Computed values

r²SCAN+rVV10 run on La2HfC2 [P-3m1] finished: volume per atom = 20.6 Å^3/atom
r2SCAN meta-GGA run on Zn6Mg6Na [P6/mmm, no. 191] finished: density ρ = 3.88 g cm⁻³, energy above the convex hull of competing phases = 45 meV per atom, E_coh = 1.62 eV atom⁻¹, total density of states (TDOS) at EF = 0.33 per eV per atom